Computed values

## Zn3V2O8 (trizinc divanadate) (#166), temperature: 300
Boltzmann equation in r2SCAN results
κl,avg at T = 300 K (r²SCAN): 3.3 W/mK
minimum over directions of the lattice thermal conductivity κl at 300 K from r2SCAN Boltzmann transport: 2.89 W/mK
max-to-min anisotropy ratio of the phonon thermal conductivity at 300 K from r²SCAN BTE calculations: 1.46
mean phonon Γ/ω at 300 K (r2SCAN BTE): 4.75 %
ratio of coherence conductivity κc to total lattice thermal conductivity κL at 300 K (BTE with the r2SCAN functional): 14.49 %

## SrCaS2 (#166), temperature: 300, mass of: Sr, mass: 40.1
Boltzmann equation in the hybrid HSE06, with Sr's mass set to 40.1 results
average lattice thermal conductivity at 300 K from the Boltzmann transport equation (HSE06, mass of one element changed): 16.86 W/mK
largest eigenvalue of the κl tensor at 300 K (Peierls–Boltzmann equation, HSE06, mass of one species rescaled): 17.48 W/mK
smallest principal value of the HSE06 BTE lattice thermal conductivity tensor at 300 K with the mass of one element artificially altered: 16.56 W/mK
κph along the most conductive direction divided by κph along the least conductive at 300 K (Peierls–Boltzmann equation, HSE06, one element's mass artificially changed): 1.06
average isotopically pure lattice thermal conductivity at 300 K (BTE, HSE06, atomic mass of one element changed): 17.57 W/mK
phonon ⟨Γ/ω⟩ at 300 K (HSE06, BTE, modified mass for one element): 0.77 %

## CsHf3SnBi4 (#191)
r²SCAN results
V/N: 34 Å³ per atom

## MgPtIn (F-43m)
r2SCAN, from the optical spectrum results
free-carrier plasma frequency ωp: 7.21 eV

## Sr2AgInAsPH2 (R3m)
r²SCAN results
bulk modulus B0: 47 GPa

## TiTaO4 (#14)
r2SCAN+U, quasi-harmonic to first order results
orientation-averaged CLTE at 300 K calculated with r²SCAN+U: 3.7 ppm/°C
r²SCAN+U average coefficient of linear thermal expansion between 300 and 1000 K: 4.8 ppm/°C
r2SCAN+U Grüneisen parameter γ at 300 K: 0.91
r2SCAN+U thermal pressure coefficient at 300 K: 2.48 MPa/K

## MgCdSb4 (#22), temperature: 600, bands: hse06, carriers: electrons, doping: 19
phonons at Γ and the response to a field (r2SCAN+rVV10) results
zero-frequency dielectric constant ε(0) given to AMSET: 19.7
effective polar phonon energy: 13 meV

## La3RuON4 (#140)
Meep, on r2SCAN+rVV10 results
wire-grid PER at 248 nm: 36.8 dB
wire-grid transmittance T at λ = 248 nm: 44 %